Calculated properties

| crystal | system | theory | remark | result |
|---|---|---|---|---|
| CoSi2 thermal ALD with alternating Co(CO)3(NO) and Si3H8 pulses, Co(CO)3(NO) first, on CoSi2(110) with mixed Co–Si termination | doses: 10 Pa for 2 s then 100 Pa for 10 s, with 5 s purges | a mean-field microkinetic model on optB88-vdW//rev-vdW-DF2 (worse than guessing on published processes) | this model missed its lab check; the model has no sink for the precursor's carbon, so any that stays limits growth; saturation is unsure, as dense layers rebuild the surface; no growth of CoSi2, with solid Si3N4 favoured; that may be false, as this functional puts deposition too far uphill; not yet steady | net Co atom uptake per ALD cycle at 400 °C 0.024 atoms/nm²; net Si atom uptake per ALD cycle at 400 °C 0.047 atoms/nm² |
| thermal cobaltocene/NH3 process depositing Co on Co(0001) | doses: 10 Pa for 2 s then 100 Pa for 10 s, with 5 s purges | a mean-field microkinetic model on RPBE//rev-vdW-DF2 (worse than guessing on published processes) | this model missed its lab check; the model has no sink for the precursor's carbon, so any that stays limits growth; saturation is unsure, as dense layers rebuild the surface; no growth of Co; that may be false, as this functional puts deposition too far uphill | net Co atom uptake per ALD cycle at 100 °C 0.00 atoms/nm²; net Co atom uptake per ALD cycle at 200 °C 0.00 atoms/nm²; net Co atom uptake per ALD cycle at 300 °C 0.00 atoms/nm²; net Co atom uptake per ALD cycle at 400 °C 0.00 atoms/nm² |